Calculated properties

| Crystal | Symmetry | Theory | ε$_{static}$ as supplied to AMSET | Effective energy of the polar optical phonons [meV] |
|---|---|---|---|---|
| Zn3TeSe2 | Cc | phonons at Γ and the response to a field (r2SCAN+rVV10) | 9.8 | 29 |
| MgCd2ZnSe4 | I-4 | phonons at Γ and the response to a field (r2SCAN+rVV10) | 8.8 | 28 |